{"formula": "α-cristobalite SiO2(101) with OSiMe3 and OH coverages of 2.4 and 2.4 nm⁻²", "case": "C atom (bonded to 3 H and Al; one of 3 alike) of intact adsorbed AlMe3, coverage 0.61 × 10¹⁴ cm⁻²", "xc": "r2SCAN ΔSCF on r2SCAN+rVV10 geometries", "remark": "not checked against measurements; one of several forms of this termination", "core-level C 1s binding-energy shift (relative to C bonded to 3 H and Al in gaseous AlMe3) [eV]": -1.77, "initial-state part of the C 1s shift (relative to C bonded to 3 H and Al in gaseous AlMe3) [eV]": -0.88, "final-state (screening) part of the C 1s shift (relative to C bonded to 3 H and Al in gaseous AlMe3) [eV]": -0.89}
{"formula": "hydroxylated monoclinic HfO2(-111), with 2.3 terminal OH and 2.3 bridging OH per nm²", "case": "C atom (bonded to 3 H and Ga; C-Ga 1.97 Å) of intact adsorbed GaMe3, coverage 0.76 per nm²", "xc": "PBEsol ΔSCF on r2SCAN+rVV10 geometries", "remark": "not checked against measurements", "core-level C 1s binding-energy shift (relative to C bonded to 3 H and Ga in gaseous GaMe3) [eV]": -1.28}
{"formula": "Al2O3(0001) (α phase, clean surface)", "case": "C atom (bonded to 3 H and Pt; one of 3 alike) of intact adsorbed Pt(MeCp)Me3, coverage 0.73 × 10¹⁴ cm⁻²", "xc": "PBEsol ΔSCF on r2SCAN+rVV10 geometries", "remark": "not checked against measurements", "core-level C 1s binding-energy shift (relative to C bonded to 3 H and Pt in gaseous Pt(MeCp)Me3) [eV]": 0.10}
{"formula": "4H-silicon carbide", "case": "Ta in an interstitial position (Ta_i), 4H polytype, charge -1, atom: C with 4 Si at 1.86 to 2.03 Å and 1 Ta at 2.37 Å, 2.4 Å from the defect", "xc": "HSE06 ΔSCF on r2SCAN geometries", "remark": "such values missed their lab check", "core-level C 1s binding-energy shift (relative to the same site in the perfect crystal) [eV]": -0.07, "core-level C 1s binding-energy shift (relative to the mean over C's sites in the perfect crystal) [eV]": -0.04}
{"formula": "Ru(0001), with a quarter layer of O in hcp hollows (2×2)", "case": "C atom (bonded to H and 2 N; C-N 1.32 to 1.33 Å) of intact adsorbed 1,2,4-triazole, coverage 0.99 per nm²", "xc": "PBEsol ΔSCF on r2SCAN+rVV10 geometries", "remark": "not checked against measurements", "core-level C 1s binding-energy shift (relative to C bonded to H and 2 N in gaseous triazole, 1.32 and 1.34 Å from its heavy neighbours, after adding the adsorbate-free surface's work function) [eV]": -1.40}
{"formula": "O-covered Mo(110) (0.50 ML, threefold sites, 2×1)", "case": "C atom (in CH3AlCl; bonded to 3 H and Al) of reacted AlMe2Cl (split into CH3AlCl (on Mo and O) and CH3 (on Mo)), coverage 0.89 × 10¹⁴ cm⁻²", "xc": "PBEsol ΔSCF on r2SCAN+rVV10 geometries", "remark": "not checked against measurements; other products may be lower; the hole is probably overscreened in this small cell", "core-level C 1s binding-energy shift (relative to C bonded to 3 H and Al in gaseous AlMe2Cl, after adding the adsorbate-free surface's work function) [eV]": -0.73}
{"formula": "cubic diamond (carbon)", "case": "substitutional Zn (Zn_C), charge -2, atom: C with 3 C at 1.49 Å and 1 Zn at 1.79 Å, 1.8 Å from the defect", "xc": "r2SCAN ΔSCF", "remark": "such values missed their lab check", "core-level C 1s binding-energy shift (relative to the perfect crystal) [eV]": -4.21, "initial-state part of the C 1s shift (relative to the perfect crystal) [eV]": -4.24, "final-state (screening) part of the C 1s shift (relative to the perfect crystal) [eV]": 0.03}
{"formula": "NH2/NH-terminated β-Si3N4(0001) with 6.0 NH2 nm⁻² and 6.0 NH nm⁻²", "case": "C atom (in C7H9Ru; bonded to 2 H and 2 C) of the adsorbed product of the step N-H* + Ru(EtCp)2 → N-Ru(EtCp)* + EtCpH, coverage 0.67 × 10¹⁴ cm⁻²", "xc": "r2SCAN ΔSCF on r2SCAN+rVV10 geometries", "remark": "not checked against measurements; the product may have lower forms", "core-level C 1s binding-energy shift (relative to C bonded to 2 H and 2 C in gaseous Ru(EtCp)2) [eV]": -1.06, "initial-state part of the C 1s shift (relative to C bonded to 2 H and 2 C in gaseous Ru(EtCp)2) [eV]": -0.29, "final-state (screening) part of the C 1s shift (relative to C bonded to 2 H and 2 C in gaseous Ru(EtCp)2) [eV]": -0.77}
{"formula": "bare Ir(111)", "case": "C atom (bonded to 2 H, C and Al) of intact adsorbed AlEt3, coverage 0.98 per nm²", "xc": "PBEsol ΔSCF on r2SCAN+rVV10 geometries", "remark": "not checked against measurements; partly dissociated, with a bond stretched by over 18%", "core-level C 1s binding-energy shift (relative to C bonded to 2 H, C and Al in gaseous AlEt3, after adding the adsorbate-free surface's work function) [eV]": -0.40}
{"formula": "OH- and H-passivated Si(100)-2×1 (one of each per dimer, OH lining one side of the row and H the other)", "case": "C atom (in C3H6O2; bonded to 2 O and C, and to Si of the surface) of reacted EtCOOH (inserted into a surface Si-Si bond), coverage 0.85 × 10¹⁴ cm⁻²", "xc": "HSE06 ΔSCF on r2SCAN+rVV10 geometries", "remark": "not checked against measurements; other products may be lower", "core-level C 1s binding-energy shift (relative to C bonded to 2 O and C in gaseous EtCOOH) [eV]": -3.37}
{"formula": "clean amorphous InGaZnO4 surface", "case": "C atom (in C2H5Zn; bonded to 3 H and C) of reacted ZnEt2 (split into C2H5Zn (on O) and C2H5 (on In)), coverage 0.86 × 10¹⁴ cm⁻²", "xc": "r2SCAN ΔSCF on r2SCAN+rVV10 geometries", "remark": "not checked against measurements; one small patch, and a learned potential made the glass; other products may be lower", "core-level C 1s binding-energy shift (relative to C bonded to 3 H and C in gaseous ZnEt2) [eV]": -0.75, "initial-state part of the C 1s shift (relative to C bonded to 3 H and C in gaseous ZnEt2) [eV]": 0.41, "final-state (screening) part of the C 1s shift (relative to C bonded to 3 H and C in gaseous ZnEt2) [eV]": -1.16}